First-principles data

1. NdLa3S4F4 (I4mm): HSE06 (remark: doubtful: it includes the strain energy of another functional's geometry) energy of mixing from NdSF and LaSF in the P4/nmm structure 3.000 meV/atom